First-principles data

Formula & Symmetry & System & Functional & Result \\
\hline
wurtzite cadmium selenide & - & Cd-site Ir & HSE & ZPL position for electron capture by a center of charge +1 0.91 eV; lattice relaxation energy for electron capture by the +1 charge state 0.32 eV; average vibrational quantum for electron capture by a centre of charge +1 20 meV; lower-bound estimate of the Huang–Rhys parameter S for electron trapping in charge state +1 15.6; classical ΔE$_b$ for nonradiative electron capture at charge +1 0.28 eV; PL band maximum ħω_max for radiative capture of a CBM electron in charge state +1 0.60 eV \\
ordered Ga$_{0.25}$Al$_{0.75}$P & P-43m & Ga-site Pd, alloy with an ordered atomic arrangement & DD-RSH-CAM & ZPL position for electron capture by a center of charge 0 1.35 eV; lattice relaxation energy for electron capture by the 0 charge state 0.20 eV; average vibrational quantum for electron capture by a centre of charge 0 36 meV; lower-bound estimate of the Huang–Rhys parameter S for electron trapping in charge state 0 5.5; classical ΔE$_b$ for nonradiative electron capture at charge 0 1.67 eV; PL band maximum ħω_max for radiative capture of a CBM electron in charge state 0 1.15 eV \\